Calculated properties

Within DFT (PBEsol), SrAl2HfO6 (space group P4/mmm, No. 123) (at 6 GPa) is found to have a directionally averaged hole effective mass (harmonic mean) of 0.814 m_e.